Crystal  Functional  Remark  Result
P4/nmm BiOBr(001) on Pnma Sb2S3(101), lattice match 2  r2SCAN+rVV10 with HSE06 band edges  -  barrier height for holes going from BiOBr to Sb2S3 -1.27 eV; barrier height for electrons going from Sb2S3 to BiOBr -0.259 eV
Pnma Mg2SiO4(100) with a Fm-3m TiC(100) overlayer  r2SCAN+rVV10  this method failed a lab check: work of separation  interface separation energy 1.15 J/m2
F-43m AlP(100) on C2/m AlNbO4(001)  r2SCAN+rVV10 with HSE06 band edges  -  barrier height for holes going from AlP to AlNbO4 3.61 eV; barrier height for electrons going from AlNbO4 to AlP 0.761 eV
Os(0001) on a Ti-terminated tetragonal perovskite-structured PbTiO3(100) substrate  r2SCAN+rVV10 with HSE06 band edges  -  ΦBn 0.618 eV